crystal, theory, remark, result
single sulfur adatom supported on monolayer HfS2 in the 1T phase, r²SCAN+rVV10, -, distance to the nearest S atom (at its lowest site) 2.08 Å; height above the clean surface's outermost atom (at its lowest site) 0.65 Å; Bader charge (at its lowest site) -0.55 e; magnitude of its Hirshfeld spin moment (at its lowest site) 0.00 μB
single sulfur adatom supported on monolayer PtS2 in the 1T phase, r²SCAN+rVV10, -, distance to the nearest S atom (at its lowest site) 1.92 Å; height above the clean surface's outermost atom (at its lowest site) 1.86 Å; Bader charge (at its lowest site) -0.11 e; magnitude of its Hirshfeld spin moment (at its lowest site) 0.00 μB
a single Os adatom on monolayer 1T-ZrS2, r²SCAN+rVV10, -, distance to the nearest S atom (at the easiest hop's saddle) 2.26 Å; height above the clean surface's outermost atom (at the easiest hop's saddle) 0.10 Å; Bader charge (at the easiest hop's saddle) 0.03 e; magnitude of its Hirshfeld spin moment (at the easiest hop's saddle) 0.00 μB
single boron adatom supported on monolayer SnS2 in the 1T phase, r²SCAN+rVV10, may depend on the cell and k-mesh, distance to the nearest S atom (at the easiest hop's saddle) 1.76 Å; height above the clean surface's outermost atom (at the easiest hop's saddle) 0.24 Å; Bader charge (at the easiest hop's saddle) 1.51 e; magnitude of its Hirshfeld spin moment (at the easiest hop's saddle) 0.00 μB
Cr_1 on monolayer WS2, r²SCAN+rVV10, -, distance to the nearest S atom (at the easiest hop's saddle) 2.52 Å; height above the clean surface's outermost atom (at the easiest hop's saddle) 1.96 Å; Bader charge (at the easiest hop's saddle) 0.49 e; magnitude of its Hirshfeld spin moment (at the easiest hop's saddle) 5.10 μB